At the RPBE ΔSCF on r2SCAN+rVV10 geometries level, an O atom (bonded to C; one of 4 alike) of intact adsorbed W(CO)6 on bare NiSi(010), in the setting Pnma, whose b is the shortest axis (coverage 0.89 per nm²) (remark: its lab check passed, but had no case like this; the thin slab distorts; the surface is metastable, as it has a lower form; a bond of the surface opens) shows a BE(O 1s) relative to the Fermi edge with single-line experimental calibration of 532.30 eV.
According to r2SCAN+rVV10, ZrCl4 adsorbed on Si(111) with monolayer CH3 termination of the top Si atoms (coverage 0.87 per nm², intact) (remark: not checked against measurements) has an adsorption energy (negative if bound) of -0.39 eV.
According to ωB97M-V//r2SCAN+rVV10, SiMe4 adsorbed on bare Ge(100), with buckled dimers (p(2×2)) (coverage 0.78 per nm², intact) (remark: the same calculation in r2SCAN+rVV10 missed its lab check) has an adsorption energy (negative if bound) of -0.58 eV.
At the r2SCAN+rVV10 level, CF3C2H4SH adsorbed on pristine (100) surface of TiN (1.16 nm² cell) shows a minimum interatomic distance between S of the adsorbed molecule and Ti of the substrate surface of 2.68 Å and a total Bader charge of the adsorbed molecule of -0.07 e.
At the ωB97M-V/SMD//B3LYP-D4 level, the first intermediate on the aqueous Si–N cleavage pathway for H3PO4-assisted water attack on the silicon nitride cluster Si(NH2)3-NHSiH3 (3 further explicit waters, etchant at 1 mol/L, associative path; at this point: adduct) shows a WBI of the Si–N bond to the leaving group of 0.69, an IAO-derived charge of the silicon center of 1.71 e, an IAO charge on the leaving N of -1.16 e and a WBI of the newly formed Si–O bond of 0.42.
According to r2SCAN+rVV10, lutetium-doped ZrO2 in the polar Pca2_1 phase, Lu on 6.25% of cation sites with compensating V_O on 1.56% of O sites (stress-free, one quasi-random Zr30Lu2O63 cell, uniform polarization reversal with oxygen crossing the cation planes, through Pbcm) (remark: this method missed its lab check; real films switch at far lower fields) has an Ec (intrinsic, max. path slope, forward) of 15.5 MV/cm and an Ec,int from the path's maximum slope, backward direction of 14.3 MV/cm.
At the DFT-r2SCAN level, a Ga atom (neighbours O at 1.83, 1.92, 1.92 and 2.06 Å; H at 1.71 Å; nearest metal Zn at 2.89 Å; 1.71 Å from the defect) at interstitial H (charge -1; as H on metal; nearest metals Ga at 1.7 Å, In at 2.0 Å, In at 2.4 Å, In at 3.2 Å and Ga at 3.4 Å) in amorphous InGaZnO4 with a low mass density of 4.75 g cm⁻³ (remark: such values missed their lab check; a learned potential made the glass; usually not the lowest form at this charge) shows a gallium-71 quadrupolar coupling C_Q of 15.6 MHz and a ηQ of 0.82.
According to harmonic transition-state theory on optB88-vdW//rev-vdW-DF2, the dissociation of adsorbed O2 into 2 adsorbed O atoms on Ru(0001) at an EtCp coverage of 1.9 nm⁻² (1.59 nm² cell) (remark: the same calculation in rev-vdW-DF2 missed its lab check on clean surfaces' barriers; any barrier to entering the layer is left out; no saddle, as the path falls straight to the products) has a log10 of the reactive uptake coefficient at 300 °C, excluding site blocking by the layer of 0.0.
At the ωB97M-V//ωB97X-D3(BJ) level, the protonolysis reaction Rh(CH2CHCH2)3(g) + N2H4(g) → Rh(CH2CHCH2)2(NH2NH)(g) + CH3CHCH2(g) (remark: this method missed its lab check on transition metals' reaction enthalpies) shows a heat of reaction ΔH at 298 K of 22.5 kJ mol⁻¹, a ΔG_rxn (100 °C, 1 bar) of 17.3 kJ mol⁻¹, a ΔG_rxn (200 °C, 1 bar) of 15.9 kJ mol⁻¹, a ΔG_rxn (300 °C, 1 bar) of 14.5 kJ mol⁻¹ and a ΔG_rxn (400 °C, 1 bar) of 13.0 kJ mol⁻¹.
According to PW6B95-D3(BJ)//ωB97X-D3(BJ), the gas-phase protolysis Sc(N(CH3)2)3 + HCl → Sc(N(CH3)2)2Cl + HN(CH3)2 (remark: the same calculation in ωB97M-V missed its lab check on transition metals' reaction enthalpies) has a heat of reaction ΔH at 298 K of -130.4 kJ mol⁻¹.
At the r2SCAN-D4//ωB97X-D3(BJ) level, gaseous Ir(CO)2(NO) (name: dicarbonyl(nitrosyl)iridium) (remark: not checked against measurements) shows a vertical IE of 9.13 eV, an adiabatic ionisation potential (AIP) of 8.73 eV, a vertical electron affinity EA_v of 2.04 eV, an adiabatic electron affinity (AEA) of 2.33 eV and a vertical photodetachment energy of the anion of 2.44 eV.
At the r2SCAN+rVV10 level, the reaction O-Zr(C5H5)(NMe2)2* + H2O → O-Zr(C5H5)(NMe2)(OH)* + HNMe2 (co-reactant's ligand exchange; following O-H* + ZrCp(NMe2)3 → O-Zr(C5H5)(NMe2)2* + HNMe2; the grafted Zr is bonded to two O of the surface) on hydroxylated monoclinic ZrO2(-111), with 4.5 bridging OH per nm² (1.33 nm² cell) (remark: this method missed its lab check on barriers; a higher saddle may lie on the way; the barrier may be largely the molecule's release from another site) shows an activation energy from the adsorbed state of 1.67 eV, a saddle-point energy relative to the separated reactants of 0.49 eV and a backward barrier from the adsorbed products of 0.81 eV.
According to ωB97M-V//ωB97X-D3(BJ), gaseous BHI (name: hydridoiodoboron) (remark: not checked against measurements; spin-contaminated) has a vertical electron affinity EA_v of 0.54 eV.
According to r2SCAN+rVV10, tBuNH2 adsorbed on fluorinated α-Al2O3(0001), with 15.3 bridging F per nm² (coverage 0.73 per nm², intact) has a closest-contact distance between adsorbate N and surface Al atoms not bonded to each other of 3.16 Å.
At the DFT-r2SCAN level, an O atom (bonded to 1 In and 2 Ga; 3.44 Å from the defect) at interstitial H (charge -1; as a hydroxyl; nearest metals Ga at 2.5 Å, In at 2.7 Å, Ga at 2.8 Å, In at 3.1 Å and Ga at 3.3 Å) in amorphous In-Ga oxide (In:Ga = 1:1) (remark: not checked against measurements; a learned potential made the glass; it may ionize in a larger cell; metals trap two of the electrons, and in HSE06 such forms are almost never as stable as charge +1; includes a lasting rearrangement of the glass; without the cell's charged background, about 0.2 eV higher per unit of positive charge; with the core hole its sign may differ) shows an initial-state ΔBE(O 1s) vs. the O mean in the defect-free film of -0.22 eV and an O 1s binding energy shift in the initial-state approximation, relative to the same atom without the defect of -0.65 eV.
At the PBE0-D3(BJ)//ωB97X-D3(BJ) level, the gas-phase DEA reaction SiH(OH) + e⁻ → Si(OH)⁻ + H (remark: not checked against measurements) shows a thermochemical onset at 0 K of 2.47 eV.
At the HSE06 ΔSCF on r2SCAN geometries level, an oxygen divacancy (V_O–V_O) in sinoite (disilicon dinitride oxide) (charge -2, atom: N with 3 Si at 1.70 to 1.76 Å, 2.7 Å from the defect) (remark: such values missed their lab check) shows a change in nitrogen 1s binding energy from its perfect-crystal value of -2.23 eV.
At the r2SCAN+rVV10 level, a slab of hexagonal wurtzite AlN(0001) in contact on both sides with the Ti-terminated surface of short-circuited TiB2(0001) electrodes (8 cation planes thick, AlB2-type TiB2 strained to fit the film, abrupt single-domain model) (remark: not checked against measurements) shows a principal strain ε_min of the electrode constrained to the film lattice (negative if compressive) of 2.6 % and a maximum principal strain of the electrode matched to the film (tensile positive) of 2.6 %.
According to rev-vdW-DF2//r2SCAN+rVV10, the reaction O-[C6H11]* + MoCl5 → O-MoCl4* + [C6H11]Cl at a full inhibitor layer of 3-hexyne (bound by hexyne + H* → C6H11*; 2.7 per nm²), less one molecule per cell, on amorphous MoO3 with an OH density of 4.1 nm⁻², as a model of native Mo oxide (1.46 nm² cell) (remark: not checked against measurements; from a constrained structure, not a true saddle; one patch of a glass that a learned potential made) has an ETS − E(separated reactants) of 1.28 eV and an activation barrier from the adsorbed state of 2.01 eV.
At the r2SCAN+rVV10 level, a T-phase (P42/nmc) HfO2 (110) film with 6 layers of metal ions and vacuum on both sides (indexed on a 3.6 × 3.6 × 5.2 Å cell, with 1 × (O added as a peroxide) on each face per 26 Å² cell) (remark: not checked against measurements; it may have no barrier to the lower form; only metastable) shows a mean surface M–(μ_2-O) bond distance of 2.02 Å, an average Bader charge on surface O atoms bonded to 2 cations of -1.24 e, a mean surface M–(μ_4-O) bond distance of 2.23 Å, an average Bader charge on surface O atoms bonded to 4 cations of -1.33 e, a mean bond length of peroxide O bound to 2 cations (at the surface) of 2.21 Å and a mean Bader charge of peroxide O bound to 2 cations (at the surface) of -0.69 e.
At the DFT-HSE06 level, interstitial H in wurtzite AlN [P63mc] (net spin 0 μB at charge +1 and 1 μB at charge 0, in a metastable form at charge +1) (remark: one charge is never the lowest (negative U); such values missed their lab check) shows a relaxation energy in charge state +1, from the equilibrium geometry of charge state 0 of 3.54 eV.
According to PBE0-D3(BJ), the gas-phase reaction W2O4Cl4 → 2 WO2Cl2 (remark: not checked against measurements) has a ΔH_298 of dissociation of 66.0 kJ mol⁻¹ and an entropy change of the reaction at 298 K and 1 bar of 196 J/(mol K).
According to DFT-r2SCAN, Cl substituting for Ti at the coincidence interface of C54 TiSi2(001) with Ru(0001) (one solute atom per 0.79 nm², matched at 1:3 surface cells, rotated by 29.9°, Ru strained by 2% and 1.4%, with a the shortest axis and c the longest) (remark: not checked against measurements; an idealized interface, with no sites tried inside the Ru; the conductor would break within itself first) has an E_seg,FS (substitutional site in bulk TiSi2, solute on the TiSi2 fracture surface, negative if favourable) of -6.83 eV.
At the r2SCAN+rVV10 level, one CH4 molecule in amorphous hydrogenated silicon carbide (a-SiC:H) containing 42 at.% hydrogen (Si40C44H60 model) (at one cell's bottleneck, in a ring of 10 Si and 10 C atoms, centred 1.29 Å from the nearest atom of the undisturbed glass, closest contact H to H 1.69 Å, at the transition state) (remark: the glass is a bond-switching model) shows a 7th highest harmonic vibrational wavenumber of the guest in the rigid glass of 1360 cm^-1, a 8th highest harmonic vibrational wavenumber of the guest in the rigid glass of 1320 cm^-1, a 9th highest harmonic vibrational wavenumber of the guest in the rigid glass of 1300 cm^-1, a 10th highest harmonic vibrational wavenumber of the guest in the rigid glass of 730 cm^-1, a 11th highest harmonic vibrational wavenumber of the guest in the rigid glass of 510 cm^-1 and a 12th highest harmonic vibrational wavenumber of the guest in the rigid glass of 400 cm^-1.